| formula | system | method | remark | NQCC C_Q for ¹⁷O [MHz] |
|---|---|---|---|---|
| amorphous InGaZnO$_4$ cooled from the melt at 3 K/ps | O atom (bonded to 1 In, 2 Ga and 1 Zn; 3.60 Å from the defect) at interstitial H (charge -1; as H on metal; nearest metals Zn at 1.7 Å, In at 2.0 Å, Ga at 2.4 Å, Zn at 3.0 Å and Ga at 3.1 Å) | HSE06 on r2SCAN geometries | such values missed their lab check; a learned potential made the glass; usually not the lowest form at this charge | 4.45 |